{"compound": "amorphous InGaZnO4 generated with a cooling rate of 3 K/ps", "system": "Ga atom (bonded to 4 O; 3.78 Å from the defect) at an O vacancy (charge +2; the missing O was bonded to 1 In and 2 Ga; nearest metals Ga at 2.2 Å, In at 2.5 Å, Ga at 2.7 Å, Ga at 3.2 Å and In at 3.7 Å)", "method": "r2SCAN", "remark": "not checked against measurements; a learned potential made the glass; includes a lasting rearrangement of the glass; without the cell's charged background, about 0.2 eV higher per unit of positive charge; with the core hole its sign may differ", "initial-state Ga 1s core-level binding energy shift relative to the Ga average in the defect-free film [eV]": 0.38, "initial-state gallium 1s core-electron binding energy minus that of the same atom without the defect [eV]": 0.22}